{"compound": "monoclinic HfO₂", "space_group": "No. 14", "system": "H-Zr pair (Hᵢ–Zr(Hf)), charge 0, spin 1/2, about C1 symmetry, nucleus: Hf with 7 O at 2.04 to 2.26 Å, 5.67 Å from the atom with the most spin", "method": "HSE", "remark": "hardly checked against measurements for such a metal; this charge is never the stable one; the isotropic part lacks core polarization", "A_iso(¹⁷⁷Hf) [MHz]": 8.39, "axial part (A∥ − A_iso)/2 of the ¹⁷⁷Hf hyperfine tensor [MHz]": -0.21}